DFT results

A sheet of Pb$_2$Bi$_2$S$_5$ was studied in rev-vdW-DF2, where its electron affinity equals 5.43 eV. Within rev-vdW-DF2, a sheet of GaTeSiAs (two layers, parallel, Te over Te) (remark: doubtful) is found to have an electron affinity of 4.67 eV. A sheet of SnZnS$_2$ was studied in r2SCAN+rVV10 (remark: doubtful), where its electron affinity equals 3.22 eV. Within HSE06+D3, a sheet of SiP (two layers, parallel, P over Si) is found to have an electron affinity of 4.37 eV. A sheet of In$_2$SeS (two layers, parallel, S over Se) was studied in r2SCAN+rVV10 (remark: doubtful), where its electron affinity equals 4.31 eV. Within DFT (LDA), a sheet of Ag$_2$BrI (two layers, turned 180°, I over a hollow) (remark: doubtful) is found to have an electron affinity of 5.16 eV. Within DFT (LDA), a sheet of Mg$_2$Ga$_2$S$_5$ (two layers, parallel, S over a deeper S) is found to have an electron affinity of 4.44 eV. Within rSCAN, a sheet of SnGeTe$_2$ (two layers, parallel, Sn over Te) (remark: doubtful) is found to have an electron affinity of 4.77 eV. A sheet of Ca2In2S5 (two layers, parallel, S over S) was studied in r2SCAN+rVV10, where its electron affinity equals 4.67 eV. Within PBEsol+D3(BJ), a sheet of SiS$_2$ (two layers, turned 180°, S over S) is found to have an electron affinity of 5.11 eV. A sheet of SnAt$_2$ (two layers, parallel, At over At) was studied in MGGAC, where its electron affinity equals 3.55 eV. A sheet of CaMgSbI (two layers, parallel, I over Ca) was studied in HSEsol, where its electron affinity equals 3.57 eV. Within LAK, a sheet of CrSCl (two layers, parallel, Cl over Cl) (remark: doubtful) is found to have an electron affinity of 5.65 eV. A sheet of BSe (two layers, turned 180°, Se over Se) was studied in r2SCAN+rVV10, where its electron affinity equals 2.99 eV. Within r2SCAN+D4, a sheet of GaSe is found to have an electron affinity of 3.64 eV. Within rVV10, a sheet of SnHgSe$_2$ (two layers, turned 180°, Se over Sn) (remark: doubtful) is found to have an electron affinity of 4.51 eV.